Computed values

compound; space group; case; theory; result; measured
trigonal Ru9WNbTa; P3m1; -; PET-OMat-S (machine-learned potential); ΔH_f -0.11 eV/atom; -
zinc telluride (ZnTe); -; (110) face, 8.7 Å thick; DFT (PBEsol); CBM depth below vacuum 3.58 eV; ZnTe (F-43m): electron affinity = 3.5 eV (300 K)
WMoN2; P3m1; under -1.6% of biaxial strain in the (0001) plane; r2SCAN+rVV10; electronic density of states near the Fermi level (within about 0.4 eV) 0.339 states/eV per atom; -
trigonal Cd2SSe; P3m1; (11-20) face, 8.4 Å thick; AM05; surface energy σ 0.29 J/m^2; -
rhombohedral cesium hexafluorobromate (CsBrF6); R-3; (11-20) face, 11.9 Å thick; r2SCAN+D3(BJ); CBM depth below vacuum 4.31 eV; -
In4Sn3Pb; I-42m; Al substituting for Pb, 1 in 4; PET-OMAD-S (machine-learned potential); substitutional energy 0.33 eV; -
LaMg4Si3; P4/mmm; Sb substituting for Si (8-fold site), 1 in 12; PBE+D3(BJ); electronic density of states near the Fermi level (within about 0.4 eV) 0.304 states/eV per atom; -
rock-salt rubidium iodide; -; -; HSE06 hybrid DFT; "calculated widest band gap in the vicinity of the Fermi level 4.772 eV; calculated HOMO-LUMO gap 4.772 eV"; band gap = 6.15 eV (NaCl structure)